Computed values

Formula & Space group & Case & Theory & Remark & Result & measured \\
\hline
Sc$_{4}$N$_{2}$Te$_{3}$ & Pnma & uniaxial [100] strain of +3%, laterally clamped & r2SCAN meta-GGA & - & energy relative to the unstrained cell 6.725 meV/atom; uniaxial stress, positive in tension 3.035 GPa & - \\
CsAlSe$_{2}$ & Immm & under an applied pressure of 8 GPa & r2SCAN meta-GGA & - & median energy of the optical transitions 7.038 eV & - \\
Pt$_{2}$PdSi$_{2}$ & P4/mbm & - & r2SCAN+rVV10 & doubtful: it includes the strain energy of another functional's geometry & formation energy -0.51 eV/atom & - \\
ScCoF$_{6}$ & R$\bar{3}$ & - & r2SCAN meta-GGA & - & magnetic moment 0.50 μB/atom & - \\
Ga$_{2}$Se$_{2}$S & R3m & - & TASK & doubtful: the cells may differ in a second way, such as a distortion that only some of them made, so their differences needn't come from the stated change & hole mass (harmonic mean over directions) 0.781 m_e & - \\
Y$_{2}$MgAl & P4/mmm & - & DFT-LDA & - & volume 23.6 Å³/atom & - \\
Mn$_{4}$GaGe$_{3}$ & R3 & (10$\bar{1}$0)-plane biaxial strain: +1.2% & DFT (PBEsol) & - & lattice constant c 8.315 Å; density 8.124 g/cm³; mean distance to the nearest neighbour 2.391 Å; shortest distance from Ge to its first shell of neighbours 2.360 Å; longest distance from Ge to its first shell of neighbours 2.960 Å; strain normal to the (10-10) plane -0.966 % & - \\
Ca4Mg2As2BiSb & Cm & - & GLLB-SC & - & hole mass (harmonic mean over directions) 0.482 m_e & - \\
Cu$_{2}$GeSn$_{3}$O$_{6}$ & Cm & - & HLE16 & - & electron effective mass 0.37 m_e & - \\
HgTe & P3$_{2}$21 & - & HSE03 & - & onset of strong absorption (10 per μm) 2.140 eV; reflectance at 589 nm 44.24 %; refractive index at 589 nm 4.948; extinction coefficient at 589 nm 0.338; refractive index at 193 nm 1.134; extinction coefficient at 193 nm 1.669 & HgTe (F-43m): refractive index 3.7 \\
PbCd3SeTe3 & Pmm2 & +0.5% biaxial strain in the (001) plane & WC & - & electron effective mass 0.25 m_e & - \\
CoCrS2Br2 & - & sheet, +2% uniaxial strain along a shortest lattice vector, other dimensions held & HSE06 hybrid DFT & - & largest spin moment on one atom 2.816 μB & - \\
Ba$_{2}$InGaO$_{5}$ & Cm & - & DFT-LDA & - & hole mass (harmonic mean over directions) 3.284 m_e & - \\
Sr$_{2}$V$_{3}$O$_{8}$ & C2/m & - & HSE06 hybrid DFT & - & magnetic moment 0.23 μB/atom & - \\
Fe$_{3}$Ir$_{2}$Pt$_{4}$Ni$_{3}$ & P2/m & using the Fe$_{3}$Co$_{2}$Pt$_{4}$Ni$_{3}$ cell parameters & DFT (PBEsol) & - & density of states within about 0.4 eV of the Fermi level 1.087 states/eV per atom; spin polarisation near the Fermi level -12.76 %; largest spin moment on one atom 2.920 μB & - \\
Nd$_{2}$MnIr$_{4}$As$_{3}$ & P$\bar{4}$m2 & - & SevenNet-l3i5 (machine-learned potential) & doubtful: it relaxed to a cell whose proportions differ from the given one's by over 8% & shear modulus (Hill average) 38.44 GPa; Young's modulus (Hill average) 105.3 GPa; elastic constant C11 170.9 GPa; elastic constant C12 106.0 GPa; elastic constant C13 115.4 GPa; elastic constant C33 204.6 GPa & - \\